First-principles data

Calculations on the reaction BCl3(g) + H* → BCl2* + HCl(g) (exchange with a surface group; the two bonds swap partners) at a surface Si atom on H-terminated Si(001)-(2×1) (2.36 nm² supercell) with ωB97M-V//r2SCAN+rVV10 (remark: not checked against measurements) yield an E_ads of the unreacted molecule (negative = bound) of -0.32 eV, an E(separated products) − E(separated reactants) of 0.55 eV, a reaction energy from separated reactants to adsorbed products, before desorption of 0.35 eV and a desorption energy of the gaseous product of 0.20 eV.